formula & symmetry & case & theory & remark & result \\
\hline
ordered InTe$_{0.5}$Se$_{0.5}$ & #164 & 2D slab, 1 layer & r2SCAN+rVV10 & doubtful: it includes the strain energy of another functional's geometry & energy of formation -0.47 eV/atom \\
intermetallic Rh$_2$Pt$_3$ (101) surface & #139 & 8.1 Å film & AM05 & doubtful: it includes the strain energy of another functional's geometry & surface energy 2.60 J/m2 \\
zircon-type ytterbium orthovanadate (110) surface & - & 7.4 Å film & DFT (PBEsol) & - & density of states within about 0.2 eV of the Fermi level 1.558 states/eV per atom; spin polarisation near the Fermi level -99.44 %; largest spin moment on one atom 0.821 μB \\
intermetallic Ni$_3$Ag$_3$Sn$_2$ & #166 & - & r2SCAN+rVV10 & doubtful: it includes the strain energy of another functional's geometry & energy of formation 0.03 eV/atom \\
ordered Cd$_{0.2}$Hg$_{0.4}$Zn$_{0.4}$Se & #22 & $\mathrm{Sb_{Se}}$ (next to 2 Hg and 2 Zn), 1 in 15 & r2SCAN meta-GGA & - & substitution energy 1.92 eV \\
copper tin bismuth selenide CuSnBiSe$_3$ & #11 & (010) facet, 8.1 Å film & r2SCAN meta-GGA & - & ionization energy 5.03 eV \\
strontium indium germanide Sr$_3$In$_4$Ge$_2$ & #12 & - & PET-OMat-S (machine-learned potential) & - & energy of formation -0.45 eV/atom \\
ZrSSe & #31 & 2D slab, 5 layers & r2SCAN+D3(BJ)-ATM & - & hole mass (harmonic mean over directions) 0.239 m_e \\
CaMg$_2$P$_2$O$_8$ & #147 & - & AM05 & - & mean electron mass 0.49 m_e \\
intermetallic MgHf$_2$Zr (110) surface & #99 & 6.6 Å film & HSE06 hybrid DFT & - & density of states within about 0.2 eV of the Fermi level 0.844 states/eV per atom \\
intermetallic Ag$_5$Pd$_3$ & #12 & - & PET-MAD-S 1.6 (machine-learned potential) & - & shear modulus (Hill average) 37.23 GPa; Young's modulus (Hill average) 100.6 GPa; highest zone-centre vibration of the computed cell 189.2 cm⁻¹; energy of mixing from Ag and Pd in the P63/mmc structure -44.52 meV/atom; Poisson's ratio (Hill average) 0.351; longitudinal speed of sound in a polycrystal 3.863 km/s \\
nickel niobium oxide NiNbO$_4$ & #109 & neutral $\mathrm{V_{Nb}}$, 36-atom cell & SOGGA11 & - & net spin moment of the cell 6.984 μB; largest spin moment on one atom 0.834 μB \\
Mg3Pt2PdGa3 & P31m & - & DFT (PBEsol) & - & density of states within about 0.4 eV of the Fermi level 0.328 states/eV per atom \\
Sn3Se4 & C2/m & - & MS-B86bl & - & density of states within about 0.2 eV of the Fermi level 0.394 states/eV per atom \\
PdAl & P213 & (110) surface, 6.9 Å film & MEAM (force field) & - & surface energy 1.54 J/m2 \\
zirconium tungsten nitride ZrWN$_2$ & #187 & neutral $\mathrm{N_{i}}$, 32-atom cell & r2SCAN meta-GGA & - & largest shift of a host atom 1.331 Å \\